Simulation summary

We ran LAK on r²SCAN geometries on a Zn atom (bonded to 5 O; 3.94 Å from the defect) at interstitial H (charge -1; as a hydroxyl; nearest metals Ga at 2.5 Å, Zn at 2.7 Å, In at 3.0 Å, In at 3.2 Å and Zn at 3.6 Å) in InGaZnO4 in the amorphous phase (remark: such values missed their lab check; a learned potential made the glass; metals trap two of the electrons, and in HSE06 such forms are almost never as stable as charge +1; includes a lasting rearrangement of the glass) and found that its quadrupole coupling C_Q of ⁶⁷Zn is 23.0 MHz.

When Mo(CO)6 adsorbed on a full inhibitor layer of trimethoxy(propyl)silane (bound by Si(nPr)(OMe)3 + H* → SiC5H13O2* + CH4O; 2.8 per nm²) on amorphous SiO2 with 4.1 OH per nm² (1.45 nm² cell) is calculated with rev-vdW-DF2//r²SCAN+rVV10 (remark: not checked against measurements; one patch of a glass that a learned potential made; the slab has a lower form), the molecular adsorption energy (negative if bound) is -0.45 eV.

When the reaction [C5H14NSi]* + SiH2(NEt2)2 → NEt2* + [C5H14NSi]SiH2(NEt2)* (SiH2(NEt2)2 = bis(diethylamino)silane) at a full inhibitor layer of (dimethylamino)trimethylsilane (bound by SiMe3(NMe2) → SiC5H14N* + ½ H2; 1.9 per nm²) on clean (0001) surface of ruthenium (1.57 nm² supercell, gas pressure 10 Pa) is calculated with transition-state theory on optB88-vdW//r²SCAN+rVV10 (remark: not checked against measurements; from a constrained structure, not a true saddle; with estimated vibrations), the log10 of the rate constant of the reaction from the adsorbed state in s⁻¹ (250 °C) is -20.1.

We ran transition-state theory on r²SCAN+rVV10 on the reaction O-H* + MoO2Cl2 → O-MoO2Cl* + HCl on amorphous HfO2 with 6.7 OH per nm² (1.19 nm² cell, gas at 10 Pa) (remark: this method missed its lab check on sticking probabilities; a lower path may exist; one patch of a glass that a learned potential made; with estimated vibrations) and found that its Arrhenius activation energy of the reaction from the adsorbed state (250 °C) is 0.74 eV, its log10 of the prefactor of the reaction from the adsorbed state in s⁻¹ (250 °C) is 13.4, its log10 of the rate constant of the reaction from the adsorbed state in s⁻¹ (250 °C) is 6.2, its log10 of the reverse rate constant in s⁻¹ (250 °C) is 12.1 and its log10 of the reaction probability per collision (250 °C) is 0.0.

When slip by 1/2[1-10] on (111) in NiSi2 [Fm-3m] (between atomic planes 1.56 Å apart, under 3% tensile strain along the plane's normal, counting the work against that constant stress) is calculated with r2SCAN (remark: not checked against measurements), the unstable stacking fault energy (relaxed only along the normal) is 648 mJ/m², the fraction of the slip at the energy's maximum (relaxed only along the normal) is 0.29 and the greatest restoring stress (relaxed only along the normal) is 10.42 GPa.